Simulation summary

formula  space group  system  theory  cleavage energy [J/m2]
γ-GaSe  R3m, #160  2D slab, 2 ML  r²SCAN+D4  0.2
HfZrSe2Te2  Pm, #6  2D slab, 2 ML  PBE+D3(BJ)  0.5